First-principles data

compound & system & method & remark & result \\
\hline
an isolated pair of neutral Rb and Xe atoms & lowest electronic state found, spin-unrestricted & scalar-relativistic r2SCAN & spin-contaminated, so the true ground state's may differ & net number of unpaired spins at a separation of 1.5 Å 1 \\
amorphous In-Ga-Zn oxide (In:Ga:Zn = 1:3:2) & Ga atom (neighbours O at 1.83, 1.86 and 1.86 Å; nearest metal Ga at 3.11 Å; 1.57 Å from the defect) with the most spin in its sphere at an O vacancy (charge +1; the missing O was bonded to 2 Ga and 1 Zn; nearest metals Ga at 1.6 Å, Zn at 1.9 Å, Ga at 2.5 Å, Ga at 3.0 Å and In at 3.5 Å) & HSE06 on r2SCAN geometries & not checked against measurements; a learned potential made the glass; it may ionize in a larger cell; this method's Ga and In couplings were 30 to 70% too small in two measured radicals; the isotropic part lacks core polarization; this form is never the stable one in HSE06 & ⁶⁹Ga Fermi-contact hyperfine constant 2773 MHz; ⁶⁹Ga principal hyperfine coupling (smallest in magnitude) 2701 MHz; intermediate-magnitude principal component of the gallium-69 hyperfine interaction 2702 MHz; principal ⁶⁹Ga hyperfine coupling constant of largest magnitude 2917 MHz \\
an isolated pair of neutral Si and In atoms & lowest electronic state found & scalar-relativistic r2SCAN & - & highest occupied molecular orbital (HOMO) energy at r = 2 Å -4.58 eV; highest occupied molecular orbital (HOMO) energy at r = 2.2 Å -4.77 eV \\
missing O atom near the interface of amorphous ZrO$_{2}$ with amorphous SiO$_{2}$ & a-ZrO$_{2}$ side, 0.3 Å from interface 1, local coordination 1 Si + 1 Zr & HSE06 & one site in one model & total spin moment in charge state +1 1 μB; closest Si···Zr approach across the vacancy at charge state +1 3.30 Å; largest atomic Hirshfeld spin population, on Si, charge state +1 0.51 μB \\